DFT results

r2SCAN run on tetragonal Al3B2Ru4 [P4/mmm, #123] finished: rms thermal displacement of Ru atoms parallel to c at 298 K = 0.051 angstrom, rms displacement of Ru perpendicular to c at 298 K = 0.055 angstrom, rms thermal displacement of Al atoms parallel to c at 298 K = 0.069 angstrom, rms displacement of Al perpendicular to c at 298 K = 0.066 angstrom, rms thermal displacement of B atoms parallel to c at 298 K = 0.065 angstrom, rms displacement of B perpendicular to c at 298 K = 0.073 angstrom
r²SCAN+U run on CuNiFeF6 [P42nm] finished: rms thermal displacement of F atoms parallel to c at 298 K = 0.103 angstrom, rms displacement of F perpendicular to c at 298 K = 0.116 angstrom
r²SCAN+rVV10 run on orthorhombic I2O7Ti [Cmc21, #36] finished: rms displacement u_rms of Ti along [100] at T = 298 K = 0.076 angstrom, Ti rms displacement from equilibrium along b, ⟨u_b²⟩^(1/2), at 298 K = 0.086 angstrom, rms thermal displacement of Ti atoms parallel to c at 298 K = 0.063 angstrom, rms displacement u_rms of I along [100] at T = 298 K = 0.087 angstrom, I rms displacement from equilibrium along b, ⟨u_b²⟩^(1/2), at 298 K = 0.103 angstrom, rms thermal displacement of I atoms parallel to c at 298 K = 0.075 angstrom
r2SCAN run on orthorhombic N4SrZnZr2 [Cmcm, #63] finished: rms displacement u_rms of Sr along [100] at T = 298 K = 0.066 angstrom, Sr rms displacement from equilibrium along b, ⟨u_b²⟩^(1/2), at 298 K = 0.066 angstrom, rms thermal displacement of Sr atoms parallel to c at 298 K = 0.099 angstrom, rms displacement u_rms of Zn along [100] at T = 298 K = 0.066 angstrom, Zn rms displacement from equilibrium along b, ⟨u_b²⟩^(1/2), at 298 K = 0.068 angstrom, rms thermal displacement of Zn atoms parallel to c at 298 K = 0.058 angstrom
r2SCAN run on orthorhombic CaFeOSe [Pnma, #62] finished: rms displacement u_rms of Ca along [100] at T = 298 K = 0.092 angstrom, Ca rms displacement from equilibrium along b, ⟨u_b²⟩^(1/2), at 298 K = 0.091 angstrom, rms thermal displacement of Ca atoms parallel to c at 298 K = 0.110 angstrom, rms displacement u_rms of Fe along [100] at T = 298 K = 0.103 angstrom, Fe rms displacement from equilibrium along b, ⟨u_b²⟩^(1/2), at 298 K = 0.101 angstrom, rms thermal displacement of Fe atoms parallel to c at 298 K = 0.110 angstrom
r²SCAN+rVV10 run on Ag2MgSiTe4 [I-42m] finished: rms thermal displacement of Te atoms parallel to c at 298 K = 0.133 angstrom, rms displacement of Te perpendicular to c at 298 K = 0.140 angstrom
r2SCAN run on monoclinic Ca4O9Ta2 [P21/c, #14] finished: rms displacement u_rms of Ca along [100] at T = 298 K = 0.085 angstrom, Ca rms displacement from equilibrium along b, ⟨u_b²⟩^(1/2), at 298 K = 0.082 angstrom, rms thermal displacement of Ca atoms parallel to c at 298 K = 0.088 angstrom, rms displacement u_rms of Ta along [100] at T = 298 K = 0.058 angstrom, Ta rms displacement from equilibrium along b, ⟨u_b²⟩^(1/2), at 298 K = 0.058 angstrom, rms thermal displacement of Ta atoms parallel to c at 298 K = 0.058 angstrom
r²SCAN+U run on tetragonal Mo2O7Sm2 [I41/a, #88] finished: rms thermal displacement of Sm atoms parallel to c at 298 K = 0.082 angstrom, rms displacement of Sm perpendicular to c at 298 K = 0.082 angstrom, rms thermal displacement of Mo atoms parallel to c at 298 K = 0.054 angstrom, rms displacement of Mo perpendicular to c at 298 K = 0.055 angstrom, rms thermal displacement of O atoms parallel to c at 298 K = 0.076 angstrom, rms displacement of O perpendicular to c at 298 K = 0.077 angstrom
r²SCAN+rVV10 run on FeOCl-type BrNTi finished: rms displacement u_rms of Ti along [100] at T = 298 K = 0.070 angstrom, Ti rms displacement from equilibrium along b, ⟨u_b²⟩^(1/2), at 298 K = 0.067 angstrom, rms thermal displacement of Ti atoms parallel to c at 298 K = 0.101 angstrom, rms displacement u_rms of N along [100] at T = 298 K = 0.070 angstrom, N rms displacement from equilibrium along b, ⟨u_b²⟩^(1/2), at 298 K = 0.062 angstrom, rms thermal displacement of N atoms parallel to c at 298 K = 0.111 angstrom
r2SCAN run on triclinic B3Ba2O9ScZn [P-1, #2] finished: rms displacement u_rms of Ba along [100] at T = 298 K = 0.084 angstrom, Ba rms displacement from equilibrium along b, ⟨u_b²⟩^(1/2), at 298 K = 0.094 angstrom, rms thermal displacement of Ba atoms parallel to c at 298 K = 0.092 angstrom, rms displacement u_rms of Zn along [100] at T = 298 K = 0.101 angstrom, Zn rms displacement from equilibrium along b, ⟨u_b²⟩^(1/2), at 298 K = 0.103 angstrom, rms thermal displacement of Zn atoms parallel to c at 298 K = 0.085 angstrom
r2SCAN run on nordenskiöldine (B2CaO6Sn) finished: rms thermal displacement of Ca atoms parallel to c at 298 K = 0.075 angstrom, rms displacement of Ca perpendicular to c at 298 K = 0.082 angstrom, rms thermal displacement of Sn atoms parallel to c at 298 K = 0.068 angstrom, rms displacement of Sn perpendicular to c at 298 K = 0.058 angstrom, rms thermal displacement of B atoms parallel to c at 298 K = 0.080 angstrom, rms displacement of B perpendicular to c at 298 K = 0.067 angstrom
r2SCAN run on MgSnN2 [I-42d] finished: rms thermal displacement of Mg atoms parallel to c at 298 K = 0.076 angstrom, rms displacement of Mg perpendicular to c at 298 K = 0.073 angstrom, rms thermal displacement of Sn atoms parallel to c at 298 K = 0.063 angstrom, rms displacement of Sn perpendicular to c at 298 K = 0.065 angstrom, rms thermal displacement of N atoms parallel to c at 298 K = 0.074 angstrom, rms displacement of N perpendicular to c at 298 K = 0.073 angstrom